DFT results

Q: What does r2SCAN+rVV10 give for sylvanite (AgAuTe4)?
A: The density of states at the Fermi energy is 0.041 per eV per atom.

Q: What does r²SCAN give for Ca2PtIn [P4/mmm]?
A: The reflectance at 450 nm is 45 %, the reflectance at 550 nm is 66 %, the reflectance at 633 nm is 75 % and the reflectance at 650 nm is 76 %.

Q: What does r2SCAN+rVV10 give for BaGdAuSe3 [Cmcm]?
A: The Ba-site V_zz is 1.20 ×10²¹ V/m², the electric field gradient asymmetry η at the barium nucleus is 0.00, the absolute value of the nuclear quadrupole coupling constant of barium is 6.87 MHz, the highest pure quadrupole resonance frequency of barium is 3.43 MHz, the Gd-site V_zz is 5.24 ×10²¹ V/m² and the electric field gradient asymmetry η at the gadolinium nucleus is 0.49.

Task: estimate the r²SCAN result for the 121Sb Mössbauer parameters of lanthanum orthoantimonate [P21/c, No. 14].
Answer: antimony isomer shift referenced to InSb 8.09 mm/s, Mössbauer quadrupole coupling of antimony -3.19 mm/s, Sb-site V_zz 7.28 ×10²¹ V/m² and electric field gradient asymmetry η at the antimony nucleus 0.06

Task: estimate the r²SCAN result for Ti4Nb2Mo [P-1, No. 2].
Answer: ΔH_f 0.00 eV per atom

Q: What does r2SCAN+U give for CoSc2IrO8 [Cmmm, No. 65]?
A: The ρλ along the worst axis is 74.4 ×10⁻¹⁶ Ω m² and the degree of spin polarization of the current is -67 %.

Q: What does r2SCAN+U+rVV10 give for W2NCl8 [P-1]?
A: The average Bader charge of W is 2.46 e, the average Bader charge of N is -1.06 e and the average Bader charge of Cl is -0.48 e.

Task: estimate the r²SCAN result for CmVS3 [Pnma, No. 62].
Answer: effective hole mass along the crystallographic c axis 1.7 mₑ, hole effective mass along the b axis 1.8 mₑ and hole mass along the a-axis 4.3 mₑ

Task: estimate the r²SCAN result for Mn2Pd6Ag [C2/m, No. 12].
Answer: mean Mn Bader volume 11.2 Å3, mean Pd Bader volume 16.4 Å3 and mean Ag Bader volume 15.8 Å3

Q: What does r2SCAN+rVV10 give for SrIr [P63/mmc, No. 194]?
A: The ΔH_f is -0.26 eV per atom.

Task: estimate the r²SCAN result for MgCrN2 [P63/mmc].
Answer: ΔH_f -0.82 eV per atom

Q: What does r2SCAN+U give for CaLaFeTiO6 [Pc]?
A: The occupation n_3d per Ti atom is 1.9, the titanium 3d band centre (filled states only, valence band top at zero) is -3.18 eV, the occupation n_2p per O atom is 5.0 and the oxygen 2p band centre (filled states only, valence band top at zero) is -2.24 eV.